Calculated properties

We ran HSE06 on S substituting for O in m-zirconia (charge -1, spin 1/2, on the O site with 3 Zr at a mean 2.09 Å, about C1 symmetry, nucleus: Zr with 7 O at 2.06 to 2.30 Å, 5.63 Å from the atom with the most spin) and found that its net spin on the atom (in its Voronoi cell) is 0.005 electrons, its net s spin on the atom (in its PAW sphere) is 0.001 electrons and its net d spin on the atom (in its PAW sphere) is 0.004 electrons. We ran PBEsol on HSE06 geometries on a pair made of Ge substituting for Si and vanadium substituting for Si in 4H-silicon carbide (P6_3mc, #186) (4H polytype, charge 0, spin 1/2, on the hexagonal site of Si and the quasi-cubic site of Si, about Cs symmetry, nucleus: Si with 4 C at 1.86 to 1.89 Å, 3.13 Å from the atom with the most spin, mean of 2 alike) and found that its net spin on the atom (in its Voronoi cell) is 0.011 electrons. When the P–P complex (P_Ge–P_Si) in zinc-blende SiGe (an ordered alloy, charge +1, spin 1/2, about C3v symmetry, nucleus: Si with 1 P at 2.30 Å and 3 Ge at 2.40 to 2.42 Å, 4.03 Å from the atom with the most spin, mean of 3 alike) is calculated with PBEsol on HSE06 geometries, the net spin on the atom (in its Voronoi cell) is 0.022 electrons. When Sb on Hf's site in HfSiO4 (I41/amd) (charge -2, spin 1/2, about D2d symmetry, nucleus: Si with 4 O at 1.61 to 1.65 Å, 3.03 Å from the atom with the most spin, mean of 2 alike) is calculated with DD-PBE0 on HSE06 geometries (remark: this charge is never the stable one), the net spin on the atom (in its Voronoi cell) is 0.011 electrons. When Fe substituting for Hf in HZO (Pc, #7) (polar orthorhombic phase, Hf and Zr in alternate (001) planes, charge +1, spin 5/2, about C1 symmetry, nucleus: Fe with 6 O at 1.86 to 2.16 Å, part of the defect and with the most spin) is calculated with r²SCAN on HSE06 geometries (remark: a lower, rearranged state exists), the net spin on the atom (in its Voronoi cell) is 3.485 electrons. When the Au–Te complex (Au_Si–Te_Si) in silicon (charge +1, spin 1, about C3v symmetry, nucleus: Au with 3 Si at 2.40 Å and 1 Te at 2.74 Å, part of the defect and with the most spin) is calculated with HSE06 (remark: the ground state is unsure), the net spin on the atom (in its Voronoi cell) is 0.358 electrons, the net s spin on the atom (in its PAW sphere) is -0.010 electrons, the net p spin on the atom (in its PAW sphere) is 0.180 electrons and the net d spin on the atom (in its PAW sphere) is 0.061 electrons. We ran DD-PBE0 on HSE06 geometries on Os substituting for Hf in monoclinic hafnium oxide (charge 0, spin 1, about C1 symmetry, nucleus: Hf with 7 O at 2.04 to 2.29 Å, 3.35 Å from the atom with the most spin, mean of 2 alike) and found that its net spin on the atom (in its Voronoi cell) is 0.002 electrons. We ran HSE06 on Zn substituting for B in c-boron nitride (charge 0, spin 1/2, about C3v symmetry, nucleus: B with 4 N at 1.50 to 1.58 Å, 3.19 Å from the atom with the most spin, mean of 6 alike) and found that its net spin on the atom (in its Voronoi cell) is -0.001 electrons and its net p spin on the atom (in its PAW sphere) is -0.001 electrons.